First-principles data

When WCl$_5$ adsorbate on a clean AlN(10$\bar{1}$0) substrate (undissociated, 1.08 molecules/nm²) is calculated with r²SCAN+rVV10 (remark: at best metastable, as a reacted form is lower in r2SCAN+rVV10), the shortest bond from adsorbate Cl to surface Al is 2.21 Å, the shortest bond from adsorbate W to surface N is 2.06 Å and the largest-magnitude change in W-Cl bond length on adsorption (signed) is 0.392 Å.